Simulation summary

When the (11-26) face of La3Ge2 (space group R-3) is calculated with PBEsol, the work function is 2.91 eV.
We ran r²SCAN on the (110) surface of Fe3InN (space group Pm-3m) and found that its surface energy is 1.29 J/m2.
When Pb3Zr5O (space group P63/mcm) is calculated with r²SCAN, the density is 9.84 g/cm³, the energy above competing phases is 39 meV/atom, the cohesive energy is 5.32 eV/atom and the states at Fermi level is 0.60 per eV per atom.
We ran r²SCAN on Nb13Ba4RbO22 (space group P4/nmm) and found that its energy of formation is -2.70 eV/atom.
When SnNi (space group P63/mmc) is calculated with r²SCAN, the shear modulus is 55 GPa and the Young's modulus is 143 GPa.
We ran HSE06 on SnInZnCu3O6 (space group P-6c2) and found that its volume is 12.9 Å³/atom.
We ran r²SCAN on Pb3TlPd2 (space group Fmm2) and found that its density is 12.34 g/cm³, its energy above competing phases is 7 meV/atom, its cohesive energy is 3.32 eV/atom and its states at Fermi level is 0.41 per eV per atom.
When CaCoN (space group P42/mmc) is calculated with r²SCAN, the largest atomic moment is 1.40 μB, the magnetisation is 0.00 T and the lead of parallel spins over the best other order is -241 meV per magnetic atom.
We ran DD-r2SCANH with spin-orbit coupling on HfSrGe2O7 (space group C2) and found that its theoretical band gap is 7.28 eV.
We ran r²SCAN on the (231) face of SnPd4 (space group I4/m) and found that its work function is 4.78 eV.
When Cu3O2 (space group R-3m) is calculated with r²SCAN, the energy of formation is -0.49 eV/atom.
We ran r2SCAN+rVV10 on Cs2NiTe2S (space group P-1) and found that its energy of formation is -0.84 eV/atom.
When SnMgLi2Se4 (space group Aem2) is calculated with derived from HSE06, and from the study of doping limits (r2SCAN+rVV10, against HSE06's band edges), the span between the two doping limits is 0.70 eV.
When NiCa2Si3 (space group Pmmn) is calculated with PBEsol, the volume is 18.5 Å³/atom.
When GeIr2O6 (space group P42/mnm) is calculated with r²SCAN, the theoretical least direct gap is 0.18 eV.
When Al4Ni14Co26PrLiB12 (space group R3m) is calculated with RPBE (remark: on (0001)), the potential of zero charge in RPBE is -1.02 V and the double layer's capacitance in RPBE is 15.0 μF/cm².
When Ta2SrBaO7 (space group Immm) is calculated with the study of doping limits (r2SCAN, against HSE06's band edges), the p-type doping limit above the valence-band top is 1.18 eV.
When phosphorus at the sulfur position (PS) in ordered Cd0.2Zn0.8S (space group I-4) is calculated with r2SCAN+rVV10, against HSE06's band edges, the defect's acceptor level, above the valence-band top is 1.03 eV, the defect's deepest level, from the nearer band edge is 1.03 eV, the peak energy of the acceptor's emission is 1.67 eV and the defect's classical barrier to capture is 1.80 eV.
We ran r²SCAN on antimony thiophosphate (SbPS4) (space group P-1) and found that its electronic permittivity by r2SCAN is 5.71.
We ran PBEsol on the (20-21) face of nickeline (nickel arsenide) (space group P63/mmc) (ISPIN = 1) and found that its surface energy is 0.98 J/m2.
When magnesium dodecahydro-closo-dodecaborate (MgB12H12) (space group R3) is calculated with HSE06, the theoretical band gap is 6.19 eV.
When Fe2Ti3Mg2 (space group I4/mmm) is calculated with r²SCAN, the volume is 16.7 Å³/atom.
When Ba2Si2Te (space group I-42d) is calculated with r²SCAN, the volume is 39.9 Å³/atom.
We ran r2SCAN+D4 on 1T-silicon ditelluride and found that its volume is 28.1 Å³/atom.